First-principles data

P42/mnm TiO2(100) on Fm-3m SrSe(100) was studied in r²SCAN+rVV10 with HSE06 band edges, where its valence band offset of the film with respect to the substrate equals -2.43 eV and its conduction band offset of the film with respect to the substrate equals -2.00 eV.
the hexagonal BN(0001)/tetragonal AgLaOS(001) heterojunction was studied in r²SCAN+rVV10 with HSE06 band edges, where its valence band offset of the film with respect to the substrate equals -2.69 eV and its conduction band offset of the film with respect to the substrate equals 0.43 eV.